Simulation summary

- Sm₃CuGeS₇ (P6₃, no. 173): HSE06 (remark: 4f levels left out) calculated Eg^dir 2.89 eV
- ordered Zr₀.₅Ti₀.₅S₂ (P2/m, no. 10): r2SCAN+rVV10 (remark: without LO-TO splitting) highest optical phonon frequency at Γ 352 cm-1
- LiBaCd3P3 (R3m): r2SCAN+rVV10 formation energy -0.67 eV/atom
- CsSb₄O₆I (P6/mmm, no. 191): r2SCAN+rVV10 formation energy -1.47 eV/atom
- sulvanite (Cu₃VS₄): r2SCAN, of the electrons alone, at long wavelengths double refraction 0.000, RI 2.645
- Cs₃Sb₂I₃Br₆ (P3m1, no. 156): r2SCAN+rVV10 magnetic moment per atom 0.00 μ_B/atom
- ordered Sn₀.₅Ge₀.₅S (Pmc2₁, no. 26): HSE06 formation energy -0.33 eV/atom
- Ba2ZnGaH9 (R3): PBE magnetic moment per atom 0.00 μ_B/atom
- titanium nitride: r2SCAN harmonic volumetric heat capacity at 298 K (r2SCAN) 3.21 MJ/(m³·K)
- YIn(BO₃)₂ (R-3, no. 148): HSE06 calculated Eg 5.90 eV
- Zr₂CN (R-3m, no. 166): LDA dimensionless spin-fluctuation-mediated repulsion μₛ 0.03
- Li₂AuSn (F-43m, no. 216): linear response in PBEsol electron-phonon interaction constant λ 0.40
- SmTiTaO₆ (Pna2₁, no. 33): r2SCAN crystallographic density Dx 7.28 g cm⁻³, energy relative to competing phases -14 meV/atom
- Ho₂RhCu₂ (P4/mbm, no. 127): r2SCAN formation energy -0.37 eV/atom
- B1 lithium bromide: r2SCAN bulk modulus B 28 GPa; vs expt.: bulk modulus = 24.7 GPa
- Pt2BeSi (Fm-3m): r2SCAN formation energy -0.46 eV/atom